Calculated properties

When the gas-phase dissociative electron attachment e⁻ + Pb(OH)4 → Pb(OH)3⁻ + OH is calculated with r2SCAN-D4//ωB97X-D3(BJ) (remark: not checked against measurements), the thermochemical onset at 0 K is -1.19 eV.
When the gas-phase DEA reaction SiFI + e⁻ → SiF + I⁻ is calculated with B2GP-PLYP-D3(BJ)//ωB97X-D3(BJ) (remark: not checked against measurements), the thermochemical onset at 0 K is 0.15 eV.
We ran r2SCAN-D4//ωB97X-D3(BJ) on the gas-phase dissociative ionization e⁻ + HfCp2F2 → HfCpF2⁺ + Cp + 2 e⁻ (remark: not checked against measurements) and found that its thermochemical onset at 0 K is 10.63 eV.
We ran CCSD(T)//ωB97X-D3(BJ) on the reaction GeOF(g) + e⁻ → GeO⁺(g) + F(g) + 2e⁻ (remark: not checked against measurements) and found that its thermochemical onset at 0 K is 13.53 eV.